Simulation summary

Sc$_3$PN (#63)
functional: r2SCAN meta-GGA
remark: the magnetic order is undecided
total magnetic moment per atom: 0.08 μ_B/atom

ZnInAsTe (#31)
functional: r2SCAN+rVV10
total magnetic moment per atom: 0.00 μ_B/atom

DyBeGe (P-6m2)
functional: r2SCAN meta-GGA
remark: 4f moments left out
total magnetic moment per atom: 0.00 μ_B/atom

Li$_5$Ni$_3$Ti$_2$O$_{10}$ (#2)
functional: r2SCAN+U
remark: the magnetic order is undecided
total magnetic moment per atom: 0.25 μ_B/atom

Ag$_{24}$MnSb$_7$O$_{32}$ (#5)
functional: r2SCAN meta-GGA
remark: the magnetic order is undecided
total magnetic moment per atom: 0.06 μ_B/atom

WMo (Cmmm)
functional: DFT (PBEsol)
total magnetic moment per atom: 0.00 μ_B/atom

InThO (#129)
functional: r2SCAN meta-GGA
total magnetic moment per atom: 0.00 μ_B/atom

ThAl3 (P63/mmc)
functional: DFT (PBEsol)
total magnetic moment per atom: 0.00 μ_B/atom

Sr$_3$Cu$_4$Zn$_4$ (#71)
functional: r2SCAN+rVV10
total magnetic moment per atom: 0.00 μ_B/atom

(NO$_2$)$_8$Pd(AsF$_6$)$_7$F$_6$ (#2)
functional: r2SCAN+rVV10
remark: the magnetic order is undecided
total magnetic moment per atom: 0.01 μ_B/atom

BaAgInSn$_2$ (#107)
functional: r2SCAN meta-GGA
total magnetic moment per atom: 0.00 μ_B/atom

Li$_4$Ti$_3$Nb$_2$V$_3$O$_{16}$ (#8)
functional: r2SCAN meta-GGA
remark: the magnetic order is undecided
total magnetic moment per atom: 0.02 μ_B/atom

Sr$_3$IrZn$_3$ (#12)
functional: r2SCAN meta-GGA
total magnetic moment per atom: 0.00 μ_B/atom

Rb$_2$Bi$_3$ (#71)
functional: r2SCAN+rVV10
total magnetic moment per atom: 0.00 μ_B/atom

tetragonal PbTiO$_3$ (#99)
functional: DFT (PBEsol)
total magnetic moment per atom: 0.00 μ_B/atom

Ca8CoSi8F48 (P1)
functional: r2SCAN meta-GGA
total magnetic moment per atom: 0.05 μ_B/atom

AlB2-type HfB$_2$ (#191)
functional: r2SCAN+rVV10
total magnetic moment per atom: 0.00 μ_B/atom

CaBiCrO$_5$ (#61)
functional: r2SCAN meta-GGA
remark: the magnetic order is undecided
total magnetic moment per atom: 0.12 μ_B/atom

PbNbTe$_6$ (#12)
functional: r2SCAN+rVV10
total magnetic moment per atom: 0.00 μ_B/atom

Y4Al3Si (Imm2)
functional: r2SCAN meta-GGA
remark: the magnetic order is undecided
total magnetic moment per atom: 0.00 μ_B/atom

PdSb2 (Pa-3)
functional: r2SCAN meta-GGA
total magnetic moment per atom: 0.00 μ_B/atom

Sc2SiS (Cmcm)
functional: HSE06 hybrid DFT
total magnetic moment per atom: 0.00 μ_B/atom

Ag3AuTa12O32 (P222)
functional: HSE06 hybrid DFT
total magnetic moment per atom: 0.00 μ_B/atom

Ru5ZnGe4 (P4/mmm)
functional: r2SCAN meta-GGA
total magnetic moment per atom: 0.00 μ_B/atom

HoBiSe$_3$ (#160)
functional: r2SCAN+rVV10
remark: 4f moments left out
total magnetic moment per atom: 0.00 μ_B/atom

In$_3$Se$_2$S$_2$ (#12)
functional: r2SCAN meta-GGA
total magnetic moment per atom: 0.00 μ_B/atom

Ba$_2$Cu$_2$ThS$_5$ (#12)
functional: r2SCAN+rVV10
total magnetic moment per atom: 0.00 μ_B/atom

Bi$_7$Cd$_{16}$AlSb$_8$O$_{48}$ (#146)
functional: r2SCANh
total magnetic moment per atom: 0.00 μ_B/atom

MgRuB (P6222)
functional: r2SCAN+rVV10
total magnetic moment per atom: 0.00 μ_B/atom

PdSn3 (Cmce)
functional: DFT (PBEsol)
total magnetic moment per atom: 0.00 μ_B/atom

Ta$_2$GeC (#194)
functional: r2SCAN meta-GGA
total magnetic moment per atom: 0.00 μ_B/atom

Ti$_2$Sn$_3$O$_{10}$ (#113)
functional: r2SCAN meta-GGA
total magnetic moment per atom: 0.00 μ_B/atom